Computed values

| crystal | symmetry | case | theory | remark | result |
|---|---|---|---|---|---|
| θ-Al2O3 | - | complex of oxygen-site fluorine and an aluminum vacancy, energetically preferred configuration in each charge state | DD-r2SCAN | not checked against measurements | relaxation volume in charge state -1 with the Fermi level at the valence band maximum -3.4 Å^3; defect relaxation volume in charge state -1 at EF = E_CBM -10.7 Å^3 |
| Σ7 (21-30)[0001] symmetric tilt grain boundary in hcp Ti | - | - | PBEsol + Landauer transport | the same calculation in r2SCAN missed its lab check; a lower structure may exist; may depend on the cell's size; its magnetic state is unsure | resistance–area product (RA) 2.39 fΩ m²; mean electron reflectivity 60.2 %; Landauer conductance per unit cross-sectional area 0.2518 ×10¹⁵ S/m² |
| MoSi2 | I4/mmm | molybdenum-site germanium | DFT-r2SCAN | - | Ω_rel (supercell size: 225 sites) 7.2 Å^3; distance from the point-defect atom to the closest silicon atom 2.70 angstrom; Bader charge of the Ge defect atom -0.05 e |
| amorphous SiO2 with 4.1 OH per nm² | - | C atom (in a molecule with no bond to the surface; bonded to 2 O and C) of intact adsorbed CF3COOH, coverage 0.69 per nm² | PBEsol ΔSCF on r2SCAN+rVV10 geometries | its lab check passed, but had no case like this; one small patch, and a learned potential made the glass; the surface is metastable, as it has a lower form | C 1s XPS peak position on a binding-energy scale zeroed at the adsorbate-free surface's vacuum level and calibrated with one measured line 295.49 eV |
| SiClF* on Si-terminated t-WSi2(112) | - | - | RPBE//rev-vdW-DF2 | the same calculation in rev-vdW-DF2 missed its lab check | reaction energy of formation from gaseous HF, SiH4, HCl and H2 -1.92 eV |
| F-decorated bcc Mo Σ11(332)[1-10] symmetric tilt GB | - | interstitial impurity, 4.3 impurity atoms per nm² | r2SCAN + Landauer transport | this method missed its lab check on pure metals' clean boundaries; may not be converged | solute-induced increase in specific grain boundary resistance 0.146 fΩ m²; resistance–area product (RA) 1.06 fΩ m²; mean electron reflectivity 56.1 %; Landauer conductance per unit cross-sectional area 0.5291 ×10¹⁵ S/m² |
| a shorted capacitor of wurtzite Al0.67Sc0.33N (0001) between N-ended HfN(111) electrodes | - | 8 cation planes thick, ordered alloy with zigzag chains of the rarer cation, rock-salt HfN strained to fit the film, abrupt single-domain model, planes counted from the interface that the polarization points away from | r2SCAN+rVV10 | not checked against measurements; an electrode reconstructed | out-of-plane polar off-centering of cations relative to anions in cation plane 7 0.46 angstrom; out-of-plane polar off-centering of cations relative to anions in cation plane 8 0.47 angstrom |
| isolated neutral Cu–Hf atom pair | - | minimum-energy electronic state among those found | scalar-relativistic r2SCAN | - | E_HOMO at R = 0.35 Å -6.11 eV; E_HOMO at R = 0.4 Å -6.82 eV; E_HOMO at R = 0.45 Å -6.11 eV; E_HOMO at R = 0.5 Å -5.04 eV; E_HOMO at R = 0.6 Å -4.60 eV; E_HOMO at R = 0.7 Å -3.81 eV |